Zn on Ge's site in free-standing monolayer GeSe (puckered) | rev-vdW-DF2 (remark: such values missed their lab check) | transition level above valence band (0/-1) 1.40 eV | transition level below conduction band (0/-1) -0.21 eV | transition level relative to the vacuum level (0/-1) -3.31 eV
Ti on W's site beside O on Se's site in free-standing monolayer 2H-WSe2 | r²SCAN+rVV10 (remark: depends on the cell's size; such values missed their lab check) | transition level above valence band (+1/0) -0.22 eV | transition level below conduction band (+1/0) 1.92 eV | transition level relative to the vacuum level (+1/0) -5.56 eV
4H-SiC [P63mc], Au on C's site, on the 2b site with 4 Si neighbours at a mean 1.88 Å | r²SCAN with HSE06 band edges (remark: spin-orbit coupling matters here, and is left out; less sure for a partly filled d or f shell; the host's gap may be too narrow) | transition level above valence band (+2/+1) 1.72 eV | transition level below conduction band (+2/+1) 1.42 eV | transition level above valence band (+1/0) 2.37 eV | transition level below conduction band (+1/0) 0.77 eV | transition level above valence band (0/-1) 2.95 eV | transition level below conduction band (0/-1) 0.19 eV
trigonal Te [P3121], interstitial Cr | HSE06 (remark: an unsure finite-size correction; a lower state may be missing; spin-orbit coupling matters here, and is left out; less sure for a partly filled d or f shell; a charge may not be stable; this method missed its lab check) | transition level above valence band (+2/+1) 0.14 eV | transition level below conduction band (+2/+1) 0.58 eV
2H-MoSe2 [No. 194], substitutional tantalum impurity at the molybdenum site | DD-RSH-CAM (remark: spin-orbit coupling matters here, and is left out; may be too deep; less sure for a partly filled d or f shell; this method missed its lab check) | transition level above valence band (0/-1) 0.20 eV | transition level below conduction band (0/-1) 1.18 eV
rutile GeO2, arsenic-fluorine pair (As_Ge–F_O), most stable geometry for each charge state | HSE06 (remark: the pair may not be bound; its two charges lie on unlike sites or axes; not checked against measurements) | transition level above valence band (+2/0) 2.76 eV | pressure coefficient of the transition level's height above the valence band (+2/0) 25 meV/GPa | pressure coefficient of the transition level's depth below the conduction band (+2/0) 28 meV/GPa
MgAl2O4 spinel, substitutional carbon impurity at the aluminum site | HSE06 (remark: the host's gap may be too narrow; this method missed its lab check) | transition level above valence band (+1/0) 4.31 eV | transition level below conduction band (+1/0) 2.87 eV | transition level above valence band (0/-1) 4.98 eV | transition level below conduction band (0/-1) 2.20 eV
β-Si3N4 [P63/m], Mn on Si's site, net spin 2 μB at charge +1 and 3 μB at charge 0 | HISS (remark: this method missed its lab check) | transition level above valence band (+1/0) 0.69 eV | transition level below conduction band (+1/0) 5.94 eV
As2Se3 [C2/m], P on As's site, on the 4i site with 3 Se neighbours at a mean 2.47 Å | r²SCAN+rVV10 with HSE06 band edges (remark: a charge may not be stable; the carriers may be the host's own; this method missed its lab check) | transition level above valence band (-2/-4) 0.96 eV | transition level below conduction band (-2/-4) 0.10 eV
ordered Ga0.125Al0.875N [No. 8], titanium at an interstitial site, ordered alloy | HSE06 (remark: a lower state may be missing; less sure for a partly filled d or f shell; the host's gap may be too narrow; this method missed its lab check) | transition level above valence band (+4/+3) 0.87 eV | transition level below conduction band (+4/+3) 4.36 eV | transition level above valence band (+3/+2) 2.06 eV | transition level below conduction band (+3/+2) 3.17 eV | transition level above valence band (+2/+1) 3.75 eV | transition level below conduction band (+2/+1) 1.48 eV
substitutional Br on the Se site in freestanding GaSe monolayer | rev-vdW-DF2 (remark: such values missed their lab check) | transition level above valence band (+1/0) 1.48 eV | transition level below conduction band (+1/0) 0.38 eV | transition level relative to the vacuum level (+1/0) -4.54 eV | transition level above valence band (0/-1) 1.59 eV | transition level below conduction band (0/-1) 0.27 eV | transition level relative to the vacuum level (0/-1) -4.42 eV
m-ZrO2, aluminum-hydrogen pair (Al_Zr–H_i), most stable geometry for each charge state | DD-r²SCAN (remark: not checked against measurements) | transition level above valence band (0/-2) 4.76 eV | pressure coefficient of the transition level's height above the valence band (0/-2) 10 meV/GPa | pressure coefficient of the transition level's depth below the conduction band (0/-2) -8 meV/GPa
baddeleyite-type HfO2, substitutional indium impurity at the hafnium site | DD-RSH-CAM (remark: a charge may not be stable; this method missed its lab check) | transition level above valence band (-1/-3) 6.70 eV | transition level below conduction band (-1/-3) 0.09 eV
low quartz (SiO2), tin-vacancy pair (Sn_Si–V_O), overall spin moment 0 μB when the defect charge is +2, 1 μB when it is +1 | DD-r²SCAN (remark: it has rearranged away from the named sites; one charge is never the lowest (negative U); an unsure charge correction) | transition level above valence band (+2/+1) 3.61 eV | transition level below conduction band (+2/+1) 6.97 eV
Al adsorbed on a freestanding phosphorene monolayer | dielectric-dependent range-separated hybrid r²SCAN (remark: such values missed their lab check) | transition level above valence band (+1/0) 1.14 eV | transition level below conduction band (+1/0) 1.01 eV | transition level relative to the vacuum level (+1/0) -4.62 eV | transition level above valence band (0/-1) 1.73 eV | transition level below conduction band (0/-1) 0.42 eV | transition level relative to the vacuum level (0/-1) -4.03 eV
zinc telluride (ZnTe), substitutional nitrogen impurity at the tellurium site | r²SCAN+rVV10 with HSE06 band edges + a hydrogenic model with r²SCAN's band mass (remark: spin-orbit coupling matters here, and is left out; this method missed its lab check) | transition level above valence band (0/-1) 0.07 eV | transition level below conduction band (0/-1) 2.25 eV
N substituting for Te beside an empty Te site in the other Te sublayer of an unsupported 2H-MoTe2 monolayer | HSE06 (remark: such values missed their lab check) | transition level above valence band (+1/0) 0.46 eV | transition level below conduction band (+1/0) 1.11 eV | transition level relative to the vacuum level (+1/0) -4.76 eV | transition level above valence band (0/-1) 1.06 eV | transition level below conduction band (0/-1) 0.51 eV | transition level relative to the vacuum level (0/-1) -4.16 eV
zincblende ZnS, substitutional tin impurity at the zinc site, overall spin moment 1 μB when the defect charge is +1, 0 μB when it is 0 | HSE06 | transition level above valence band (+1/0) 1.83 eV | transition level below conduction band (+1/0) 1.55 eV
rhombohedral GeTe, copper at an interstitial site | r²SCAN+rVV10 with HSE06 band edges + a hydrogenic model with r²SCAN's band mass (remark: a lower state may be missing; spin-orbit coupling matters here, and is left out; less sure for a partly filled d or f shell; this method missed its lab check) | transition level above valence band (+1/0) 0.72 eV | transition level below conduction band (+1/0) 0.00 eV
2H-MoS2 [No. 194], carbon at an interstitial site | r²SCAN+rVV10 with HSE06 band edges (remark: a lower state may be missing) | transition level above valence band (0/-1) 0.69 eV | transition level below conduction band (0/-1) 0.79 eV | transition level above valence band (-1/-2) 1.10 eV | transition level below conduction band (-1/-2) 0.37 eV
substitutional Re on the Ti site in freestanding TiS3 monolayer | rev-vdW-DF2 (remark: depends on the cell's size; such values missed their lab check) | transition level above valence band (0/-1) 1.17 eV | transition level below conduction band (0/-1) -0.88 eV | transition level relative to the vacuum level (0/-1) -4.40 eV
zinc oxide (ZnO), nitrogen-hydrogen pair (N_O–H_i), most stable geometry for each charge state | HSE06 (remark: not checked against measurements) | transition level above valence band (+1/0) 0.34 eV | pressure coefficient of the transition level's height above the valence band (+1/0) -39 meV/GPa | pressure coefficient of the transition level's depth below the conduction band (+1/0) 55 meV/GPa
zinc-blende CdS [F-43m], C on S's site | r²SCAN with HSE06 band edges | transition level above valence band (0/-1) 1.15 eV | transition level below conduction band (0/-1) 0.96 eV
Sn substituting for S in free-standing monolayer 1T-SnS2 | rev-vdW-DF2 (remark: the same atoms are lower as another defect; such values missed their lab check) | transition level above valence band (+2/+1) 0.12 eV | transition level below conduction band (+2/+1) 1.36 eV | transition level relative to the vacuum level (+2/+1) -6.82 eV | transition level above valence band (+1/0) 0.67 eV | transition level below conduction band (+1/0) 0.81 eV | transition level relative to the vacuum level (+1/0) -6.27 eV
gallium nitride (GaN), substitutional lithium impurity at the gallium site, overall spin moment 3 μB when the defect charge is +1, 2 μB when it is 0 | HSE06 (remark: the same atoms are lower as another defect; the spin is unsure) | transition level above valence band (+1/0) 0.07 eV | transition level below conduction band (+1/0) 3.14 eV
zinc-blende SiGe [F-43m], C on Si's site next to a vacancy of Si, an ordered alloy, net spin 0 μB at charge 0 and 1 μB at charge -1 | HSE06 (remark: the same atoms are lower as another defect; the spin is unsure) | transition level above valence band (0/-1) 0.46 eV | transition level below conduction band (0/-1) 0.63 eV
InAl7N8 [Cm], Ag on Al's site, an ordered alloy, on the 2a site with 4 N neighbours at a mean 1.91 Å | DD-RSH-CAM (remark: less sure for a partly filled d or f shell) | transition level above valence band (-1/-2) 2.69 eV | transition level below conduction band (-1/-2) 2.54 eV
one Mg interstitial in phosphorus-doped silica glass with one P per eight Si, lowest-energy site per supercell, averaged over supercells | HSE06 on r²SCAN geometries (remark: not checked against measurements; the glass is a bond-switching model) | transition level above valence band (+2/0) 3.47 eV
α-Al2O3 [No. 167], substitutional osmium impurity at the aluminum site, overall spin moment 3 μB when the defect charge is +2, 2 μB when it is +1 | HSE06 | transition level above valence band (+2/+1) 2.26 eV | transition level below conduction band (+2/+1) 5.85 eV
Zn2SnO4 [P4122], Sr on Sn's site | r²SCAN with HSE06 band edges + a polaron self-interaction correction (remark: the host's gap may be too narrow; the carriers probably lie mostly on the host's atoms) | transition level above valence band (-1/-2) 1.58 eV | transition level below conduction band (-1/-2) 1.69 eV
ordered Hf0.5Zr0.5O2 [No. 7], tungsten-vacancy pair (W_Hf–V_Zr), atomically ordered alloy, global-minimum geometry for each charge state q | DD-r²SCAN (remark: its two charges lie on unlike sites or axes; not checked against measurements) | transition level above valence band (-3/-4) 4.77 eV | pressure coefficient of the transition level's height above the valence band (-3/-4) 16 meV/GPa | pressure coefficient of the transition level's depth below the conduction band (-3/-4) -3 meV/GPa
a-InGaZnO4 with interstitial O, at a site where it rests at charge 0 as a peroxide ion, with O bonded to Ga at 1.86 Å, Ga at 2.25 Å, and O bonded to Zn at 1.92 Å | HSE06 (remark: a learned potential made the glass; not checked against measurements, and a related check on crystals missed; one site in one model; includes a lasting rearrangement of the glass) | transition level above valence band (0/-2) 1.21 eV